DFT results

Formula; Case; Method; Remark; Initial-state ΔBE(Zn 1s) vs. the Zn mean in the defect-free film [eV]; ΔEB(Zn 1s, initial state) with respect to the same site in the defect-free cell [eV]
amorphous In-Ga-Zn oxide (In:Ga:Zn = 1:2:1); "Zn atom (bonded to 4 O; to 5 O without the defect; 3.29 Å from the defect) at an O vacancy holding two H (charge 0; as two H on metals; the missing O was bonded to 1 In, 2 Ga and 1 Zn; nearest metals Zn at 1.9 Å, Ga at 2.0 Å, In at 2.2 Å, Ga at 3.0 Å and Ga at 3.2 Å)"; r²SCAN; "not checked against measurements; a learned potential made the glass; includes a lasting rearrangement of the glass; with the core hole its sign may differ"; 0.03; 0.15
amorphous multicomponent oxide with In, Ga and Zn cations in a mole ratio of 1:1:2; "Zn atom (bonded to 4 O; 3.44 Å from the defect) at an O vacancy (charge 0; the missing O was bonded to 2 Ga and 1 Zn; nearest metals Ga at 1.5 Å, Ga at 1.8 Å, Ga at 3.2 Å, Zn at 3.3 Å and Zn at 3.4 Å)"; r²SCAN; "not checked against measurements; a learned potential made the glass; includes a lasting rearrangement of the glass; with the core hole its sign may differ"; -0.22; -0.01
a-InGaZnO₄; "Zn atom (bonded to 4 O; to 5 O without the defect; 2.35 Å from the defect) at an O vacancy (charge +2; the missing O was bonded to 1 In and 2 Zn; nearest metals In at 2.2 Å, Zn at 2.4 Å, Zn at 2.5 Å, Ga at 2.7 Å and Ga at 2.8 Å)"; r²SCAN; "not checked against measurements; a learned potential made the glass; without the cell's charged background, about 0.2 eV higher per unit of positive charge; with the core hole its sign may differ"; 0.48; 0.51
gallium zinc oxide (amorphous, 1 Ga per 1 Zn); "Zn atom (bonded to 4 O; 3.48 Å from the defect) at an O vacancy (charge +2; the missing O was bonded to 1 Ga and 2 Zn; nearest metals Ga at 1.8 Å, Zn at 2.1 Å, Zn at 2.2 Å, Ga at 3.2 Å and Zn at 3.5 Å)"; r²SCAN; "not checked against measurements; a learned potential made the glass; without the cell's charged background, about 0.2 eV higher per unit of positive charge; with the core hole its sign may differ"; 0.55; 0.13
amorphous In-Zn oxide (In:Zn = 1:3); "Zn atom (bonded to 5 O; 3.78 Å from the defect) at an O vacancy holding one H (charge -1; as H on metal; the missing O was bonded to 2 In and 2 Zn; nearest metals Zn at 1.8 Å, In at 2.0 Å, In at 2.3 Å, Zn at 2.4 Å and Zn at 3.3 Å)"; r²SCAN; "not checked against measurements; a learned potential made the glass; it may ionize in a larger cell; metals trap two of the electrons, and in HSE06 such forms are almost never as stable as charge +1; without the cell's charged background, about 0.2 eV higher per unit of positive charge; with the core hole its sign may differ"; 0.09; 0.16
amorphous multicomponent oxide with In, Ga and Zn cations in a mole ratio of 2:1:2; "Zn atom (neighbours O at 1.84, 1.93, 1.97 and 2.12 Å; nearest metal In at 2.85 Å; 3.42 Å from the defect) at interstitial H (charge +1; as a hydroxyl; nearest metals In at 2.5 Å, In at 2.7 Å, In at 2.8 Å, Zn at 2.8 Å and In at 2.9 Å)"; r²SCAN; "not checked against measurements; a learned potential made the glass; includes a lasting rearrangement of the glass; without the cell's charged background, about 0.2 eV higher per unit of positive charge; with the core hole its sign may differ"; -0.27; 0.28
amorphous multicomponent oxide with In, Ga and Zn cations in a mole ratio of 1:3:6; "Zn atom (bonded to 4 O; 3.94 Å from the defect) at interstitial H (charge +1; as a hydroxyl; nearest metals Ga at 2.4 Å, In at 2.6 Å, In at 2.6 Å, Zn at 2.7 Å and Zn at 2.9 Å)"; r²SCAN; "not checked against measurements; a learned potential made the glass; without the cell's charged background, about 0.2 eV higher per unit of positive charge; with the core hole its sign may differ"; -0.60; 0.13
amorphous multicomponent oxide with In, Ga and Zn cations in a mole ratio of 4:2:3; "Zn atom (bonded to 4 O; to 5 O without the defect; 2.34 Å from the defect) at an O vacancy (charge +2; the missing O was bonded to 1 In, 1 Ga and 2 Zn; nearest metals Zn at 2.3 Å, Zn at 2.3 Å, Ga at 2.9 Å, Ga at 3.2 Å and In at 3.7 Å)"; r²SCAN; "not checked against measurements; a learned potential made the glass; includes a lasting rearrangement of the glass; without the cell's charged background, about 0.2 eV higher per unit of positive charge; with the core hole its sign may differ"; 0.37; 0.10
amorphous multicomponent oxide with In, Ga and Zn cations in a mole ratio of 5:1:6; "Zn atom (bonded to 4 O; 3.35 Å from the defect) at an O vacancy (charge 0; the missing O was bonded to 1 In, 1 Ga and 1 Zn; nearest metals Zn at 1.5 Å, Ga at 1.7 Å, In at 2.7 Å, Zn at 3.2 Å and Zn at 3.4 Å)"; r²SCAN; "not checked against measurements; a learned potential made the glass; it may ionize in a larger cell; with the core hole its sign may differ"; -0.17; -0.29
amorphous multicomponent oxide with In, Ga and Zn cations in a mole ratio of 3:1:2; "Zn atom (bonded to 4 O; 3.60 Å from the defect) at an O vacancy (charge 0; the missing O was bonded to 1 In, 1 Ga and 2 Zn; nearest metals Ga at 1.7 Å, Zn at 1.8 Å, Zn at 1.9 Å, In at 2.6 Å and Ga at 3.3 Å)"; r²SCAN; "not checked against measurements; a learned potential made the glass; with the core hole its sign may differ"; -0.20; 0.06
gallium zinc oxide (amorphous, 1 Ga per 2 Zn); "Zn atom (bonded to 5 O; 3.07 Å from the defect) at interstitial H (charge -1; as a hydroxyl; nearest metals Zn at 2.4 Å, Ga at 2.5 Å, Zn at 2.5 Å, Zn at 2.5 Å and Ga at 3.0 Å)"; r²SCAN; "not checked against measurements; a learned potential made the glass; metals trap two of the electrons, and in HSE06 such forms are almost never as stable as charge +1; without the cell's charged background, about 0.2 eV higher per unit of positive charge; with the core hole its sign may differ"; -0.52; -0.12
indium zinc oxide (amorphous, 1 In per 1 Zn); "Zn atom (bonded to 4 O; 3.48 Å from the defect) at an O vacancy holding two H (charge 0; as two H on metals; the missing O was bonded to 4 In; nearest metals In at 2.1 Å, In at 2.1 Å, In at 2.3 Å, In at 2.5 Å and In at 3.5 Å)"; r²SCAN; "not checked against measurements; a learned potential made the glass; includes a lasting rearrangement of the glass; with the core hole its sign may differ"; -0.10; 0.22
amorphous multicomponent oxide with In, Ga and Zn cations in a mole ratio of 3:2:1; "Zn atom (bonded to 5 O; 2.40 Å from the defect) at interstitial H (charge +1; as a hydroxyl; nearest metals Zn at 2.4 Å, Ga at 2.5 Å, In at 2.6 Å, In at 2.9 Å and Ga at 3.0 Å)"; r²SCAN; "not checked against measurements; a learned potential made the glass; without the cell's charged background, about 0.2 eV higher per unit of positive charge; with the core hole its sign may differ"; -0.08; -0.01
amorphous In-Ga-Zn oxide (In:Ga:Zn = 1:1:4); "Zn atom (bonded to 4 O; 2.84 Å from the defect) at interstitial H (charge -1; as a hydroxyl; nearest metals Zn at 2.2 Å, Zn at 2.7 Å, In at 2.7 Å, Zn at 2.7 Å and Zn at 2.8 Å)"; r²SCAN; "not checked against measurements; a learned potential made the glass; it may ionize in a larger cell; metals trap two of the electrons, and in HSE06 such forms are almost never as stable as charge +1; without the cell's charged background, about 0.2 eV higher per unit of positive charge; with the core hole its sign may differ"; 0.21; 0.11
amorphous In-Zn oxide (In:Zn = 1:5); "Zn atom (neighbours O at 1.97, 2.11, 2.21 and 2.41 Å; H at 1.62 Å; nearest metal Zn at 2.70 Å; 1.62 Å from the defect) at interstitial H (charge -1; as H on metal; nearest metals Zn at 1.6 Å, In at 2.1 Å, Zn at 2.6 Å, Zn at 3.2 Å and Zn at 3.2 Å)"; r²SCAN; "not checked against measurements; a learned potential made the glass; usually not the lowest form at this charge; without the cell's charged background, about 0.2 eV higher per unit of positive charge; with the core hole its sign may differ"; 0.99; 0.04
amorphous In-Ga-Zn oxide (In:Ga:Zn = 2:1:1); "Zn atom (bonded to 3 O; to 4 O without the defect; 2.43 Å from the defect) at an O vacancy (charge 0; the missing O was bonded to 2 In and 2 Zn; nearest metals Zn at 1.6 Å, In at 1.9 Å, In at 2.2 Å, Zn at 2.4 Å and In at 3.5 Å)"; r²SCAN; "not checked against measurements; a learned potential made the glass; with the core hole its sign may differ"; 1.20; 1.01
amorphous multicomponent oxide with In, Ga and Zn cations in a mole ratio of 2:1:3; "Zn atom (bonded to 4 O; to 5 O without the defect; 3.01 Å from the defect) at interstitial H (charge -1; as a hydroxyl; nearest metals Zn at 2.5 Å, Zn at 2.6 Å, In at 2.7 Å, In at 2.9 Å and Zn at 2.9 Å)"; r²SCAN; "not checked against measurements; a learned potential made the glass; it may ionize in a larger cell; metals trap two of the electrons, and in HSE06 such forms are almost never as stable as charge +1; without the cell's charged background, about 0.2 eV higher per unit of positive charge; with the core hole its sign may differ"; -0.45; -0.03